DFT results

half-Heusler ErPdBi by PBEsol -> energy of formation -0.89 eV per atom
C18H10Br2N2 in P21/c by rVV10 -> energy of formation -0.09 eV per atom
zirconium aluminum gallium phosphide (Zr6AlGaP) in P-6 by WC (remark: doubtful: it includes the strain energy of another functional's geometry) -> energy of formation -0.69 eV per atom
CsLaSTe in R3m by r2SCAN -> energy of formation -1.96 eV per atom
antiperovskite Ba3SnO in Pm-3m by SevenNet-0 (machine-learned potential) -> energy of formation -1.46 eV per atom
zirconium niobium chromium nitride (ZrNb3CrN5) in R3m by r2SCAN -> energy of formation -1.23 eV per atom
calcium beryllium selenide (CaBeSe2) in I-42d by r2SCAN -> energy of formation -1.44 eV per atom
Au8Ag3 intermetallic in C2/m by OFR2 (remark: doubtful: it includes the strain energy of another functional's geometry) -> energy of formation -0.05 eV per atom